Q: What does r2SCAN+rVV10//rev-vdW-DF2 give for cyclo[C(CH2CH3)(SiI3)CHCHCHCH]_ads → cyclo[C(CH2CH3)(SiI2)CHCHCHCH]_ads + I_ads at the Co/Si-terminated CoSi2(110) surface (remark: the same calculation in rev-vdW-DF2 missed its lab check; further bonds break past the saddle)?
A: The activation energy from the adsorbed reactant is 0.27 eV and the TS energy vs. gas-phase reactant is -1.04 eV.

Q: What does optB88-vdW//rev-vdW-DF2 give for the surface dissociation step CHOH* + * → COH* + H* on Hf/N-terminated HfN(100) (remark: the same calculation in rev-vdW-DF2 missed its lab check)?
A: The activation energy from the adsorbed reactant is 1.28 eV.

Task: estimate the rev-vdW-DF2 result for the reaction Cu(acac)2* → Cu(CH3C(O)CHC(CH2)O)(acac)* + H* on Al-terminated θ-CuAl2(001) (acac: acetylacetonate) (remark: this method missed its lab check; the surface itself rearranges; it probably has a faster way to split).
Answer: activation energy from the adsorbed reactant 1.11 eV

Task: estimate the optB88-vdW//rev-vdW-DF2 result for CH3CH(CH3)OH* dissociation to CH3CH(CH3)O* and H* on Rh(111) with 1.9 preadsorbed methylcyclopentadienyl groups per nm² (in-plane cell area 1.57 nm²) (remark: the same calculation in rev-vdW-DF2 missed its lab check on clean surfaces' barriers).
Answer: activation energy from the adsorbed reactant 0.64 eV

Task: estimate the r2SCAN+rVV10//rev-vdW-DF2 result for the reaction Ti(N(CH3)2)2Cl2* → Ti(N(CH3)2)Cl2* + N(CH3)2* on Al-terminated Al3Ti(110) precovered with 8.6 Cl per nm² (in-plane cell area 1.4 nm²) (remark: the same calculation in rev-vdW-DF2 missed its lab check on clean surfaces' barriers; the surface itself rearranges; may include the slab's own magnetism; the program warned about an electronic state; may include a further rebuilding of the surface; the layer is metastable; only an estimate, as no saddle converged).
Answer: activation energy from the adsorbed reactant 3.32 eV and TS energy vs. gas-phase reactant 2.64 eV

Q: What does r2SCAN+rVV10//rev-vdW-DF2 give for SiI3(ads) → SiI2(ads) + I(ads) on hexagonal MoSi2(10-11) (Si termination) (remark: the same calculation in rev-vdW-DF2 missed its lab check; the surface itself rearranges; an adsorbate has partly split; further bonds break past the saddle)?
A: The activation energy from the adsorbed reactant is 0.09 eV.

Task: estimate the r2SCAN+rVV10//rev-vdW-DF2 result for the reaction cyclo[C(CH3)CH2CH2CHCH]* → MeCpH* + H* on Al-terminated D023-ZrAl3(110) (MeCpH: 1-methylcyclopentadiene) (remark: the same calculation in rev-vdW-DF2 missed its lab check).
Answer: activation energy from the adsorbed reactant 1.26 eV

Q: What does rev-vdW-DF2 give for the reaction IrCp(CO)* → Ir(Cp)* + CO* on Ir(100) (remark: this method missed its lab check; an adsorbate's ring lies on the surface, and has nearly left its metal; an earlier saddle may be higher)?
A: The activation energy from the adsorbed reactant is 0.38 eV.

Q: What does rev-vdW-DF2 give for the reaction Ru(C2H5)Cp(CO)2* → Ru(CH3CH)Cp(CO)2* + H* on Ru(10-15) precovered with 1.8 (Cp) per nm² (in-plane cell area 1.69 nm²) (remark: this method missed its lab check on clean surfaces' barriers; the barrier may be far too high, as the path may not begin at the reactant's lowest pose)?
A: The activation energy from the adsorbed reactant is 0.40 eV and the TS energy vs. gas-phase reactant is -2.73 eV.

Q: What does optB88-vdW//rev-vdW-DF2 give for the reaction SiFCH3* → SiCH3* + F* on Pt(111) (remark: the same calculation in rev-vdW-DF2 missed its lab check; the top lies below the separated reactants or products)?
A: The activation energy from the adsorbed reactant is 1.48 eV.

Task: estimate the r2SCAN+rVV10//rev-vdW-DF2 result for CH2NH2(a) → CHNH2(a) + H(a) on the Al-terminated (100) face of NiAl (remark: the same calculation in rev-vdW-DF2 missed its lab check).
Answer: activation energy from the adsorbed reactant 1.66 eV

Q: What does rev-vdW-DF2 give for the reaction cyclo[CH(CH2CH3)CH2CH2CH2CH2]* → cyclo[C(CH2CH3)CH2CH2CH2CH2]* + H* on Al-terminated Ni2Al3(10-11) (remark: this method missed its lab check)?
A: The activation energy from the adsorbed reactant is 1.54 eV and the TS energy vs. gas-phase reactant is 0.96 eV.